At the r2SCAN level, HgZn6S7 (space group R3m) shows a direction-averaged hole mass mh (harmonic mean) of 0.600 m₀.

At the r²SCAN+D3(BJ) level, ordered W0.5Mo0.5S0.5Te1.25Se0.25 (space group Cm) (+3% (001) biaxial strain, out-of-plane dimension fixed) shows a direction-averaged hole mass mh (harmonic mean) of 1.234 m₀, an energy relative to the unstrained structure of 23.20 meV atom⁻¹ and an average of the two in-plane principal stresses (tension taken as positive) of 5.098 GPa.

At the TPSS level, BaSr2CaS4 (space group Cmmm) (-3% biaxial strain in the (001) plane, other dimensions held) shows a direction-averaged hole mass mh (harmonic mean) of 0.534 m₀.

At the PBEsol level, ordered Mg0.5Zn0.5O (space group C2/m) (P = 16 GPa) shows a direction-averaged hole mass mh (harmonic mean) of 1.014 m₀.

At the MS0 level, Li2RaTiSe4 (space group I-42m) shows a direction-averaged hole mass mh (harmonic mean) of 0.825 m₀.

At the rev-vdW-DF2 level, MgPb5Se2Te4 (space group P3m1) shows a direction-averaged hole mass mh (harmonic mean) of 0.219 m₀.

According to LDA, La2SiBr2 (space group R-3m) (remark: doubtful) has a direction-averaged hole mass mh (harmonic mean) of 0.879 m₀.

At the MS-B86bl level, orthorhombic tridymite (SiO2) (space group C2221) (under uniaxial strain of -2% in the [100] direction) (remark: doubtful) shows a direction-averaged hole mass mh (harmonic mean) of 2.442 m₀.

According to vdW-DF-cx, PbAg2GeO4 (space group I222) has a direction-averaged hole mass mh (harmonic mean) of 0.874 m₀.

According to SCAN+rVV10, Rb3NbO4 (space group I-42m) (+1.5% equibiaxial strain in (100)) has a direction-averaged hole mass mh (harmonic mean) of 4.066 m₀.

According to TASK, AlN (space group Fm-3m) (under uniaxial strain of -0.75% in the [001] direction) has a direction-averaged hole mass mh (harmonic mean) of 0.616 m₀.

According to GLLB-SC, Nb2MoO8 (space group Cmm2) (P = 5 GPa) has a direction-averaged hole mass mh (harmonic mean) of 2.420 m₀.

At the PBEsol level, WO3 (space group Pm-3m) (P = 10 GPa) (remark: doubtful) shows a direction-averaged hole mass mh (harmonic mean) of 1.652 m₀.

According to r2SCAN, Al2GeS (space group I-42d) (P = 4 GPa) has a direction-averaged hole mass mh (harmonic mean) of 0.539 m₀ and a median of the energy distribution of optical transitions of 4.398 eV.

At the r2SCAN level, PbMg5Se6 (space group C2/m) shows a direction-averaged hole mass mh (harmonic mean) of 0.649 m₀, a polycrystalline shear modulus in the Voigt-Reuss-Hill approximation of 38.53 GPa, a Young's modulus (Voigt–Reuss–Hill average) of 95.99 GPa, a Poisson's ratio (Hill) of 0.246 and a vL (polycrystal) of 4.763 km s⁻¹.

According to PBEsol, Mg3ZnS4 (space group P-43m) has a direction-averaged hole mass mh (harmonic mean) of 0.579 m₀.

According to r2SCAN, C3H12AlN (space group R3m) (+1.2% equibiaxial strain in (11-20)) (remark: doubtful) has a direction-averaged hole mass mh (harmonic mean) of 3.518 m₀.

At the vdW-DF2 level, KPH (space group P1) (-3% uniaxial strain along [100]) shows a direction-averaged hole mass mh (harmonic mean) of 1.369 m₀.

At the PBEsol level, CaPdO3 (space group P63/mmc) shows a direction-averaged hole mass mh (harmonic mean) of 1.979 m₀.

At the mBEEF level, Ca2BiNbO6 (space group C2/m) (uniaxially strained by -3% along [010], zero transverse strain) shows a direction-averaged hole mass mh (harmonic mean) of 0.501 m₀.

At the mBEEF level, Na2AgCuTe2 (space group P-6m2) shows a direction-averaged hole mass mh (harmonic mean) of 0.141 m₀.

According to LDA, KBaP (space group F-43m) (+2.4% (110) biaxial strain, out-of-plane dimension fixed) (remark: doubtful) has a direction-averaged hole mass mh (harmonic mean) of 1.166 m₀.

At the PBEsol level, HfMnO4 (space group P21/c) shows a direction-averaged hole mass mh (harmonic mean) of 2.313 m₀ and a largest atomic spin magnetic moment of 2.620 Bohr magnetons.

At the r2SCAN level, TeSe3O (space group P1) (uniaxially strained by +4.5% along [010], zero transverse strain) (remark: doubtful: the cells may differ in a second way, such as a distortion that only some of them made, so their differences needn't come from the stated change) shows a direction-averaged hole mass mh (harmonic mean) of 1.258 m₀ and a uniaxial stress (tension positive) of 0.683 GPa.

At the r²SCAN+rVV10 level, C3H3BrN2Se3 (space group P21/m) shows a direction-averaged hole mass mh (harmonic mean) of 2.067 m₀.

According to vdW-DF2, In2ScAlO6 (space group C2/m) has a direction-averaged hole mass mh (harmonic mean) of 1.381 m₀.

At the PBEsol level, Pb5STe4 (space group R-3m) (+1.5% biaxial strain in the (11-20) plane) shows a direction-averaged hole mass mh (harmonic mean) of 0.116 m₀, an energy relative to the unstrained structure of 3.767 meV atom⁻¹ and an average of the two in-plane principal stresses (tension taken as positive) of 1.254 GPa.

At the rev-vdW-DF2 level, AgGaP2Se6 (space group P-31c) (-0.5% equibiaxial strain in (0001)) (remark: doubtful) shows a direction-averaged hole mass mh (harmonic mean) of 0.982 m₀.

At the r²SCAN+D3(BJ) level, ZrSn4S4Se6 (space group P3m1) shows a direction-averaged hole mass mh (harmonic mean) of 0.590 m₀ and a median of the energy distribution of optical transitions of 4.839 eV.

According to LDA, BaPb2Te3 (space group P-3m1) (-1% equibiaxial strain in (0001)) has a direction-averaged hole mass mh (harmonic mean) of 0.282 m₀ and a median of the energy distribution of optical transitions of 2.732 eV.

At the r2SCAN level, C4H5N3O2 (space group P1) (under uniaxial strain of +1% in the [010] direction) shows a direction-averaged hole mass mh (harmonic mean) of 1.649 m₀.

According to r2SCAN, ordered PbCd3Se2Te1.5S0.5 (space group Fmm2) has a direction-averaged hole mass mh (harmonic mean) of 1.418 m₀.